Calculated properties

LuScTa2O8 (P2), +0.75% biaxial strain in the (100) plane by r2SCAN meta-GGA (remark: doubtful) => reciprocal of the direction-averaged inverse hole effective mass 2.178 m0
trigonal PbCdSe₂ (P3m1) by TM => reciprocal of the direction-averaged inverse hole effective mass 0.988 m0